DFT results

PBEsol predicts that Ba₂HgO₃ in R3̄m (remark: without LO-TO splitting) has a highest-frequency Γ mode without LO–TO splitting of 654 cm⁻¹.
r²SCAN gives Mo₃Nb₄Pt in Pmmm (+4.5% biaxial strain parallel to (001)) (remark: without LO-TO splitting) a highest-frequency Γ mode without LO–TO splitting of 246 cm⁻¹.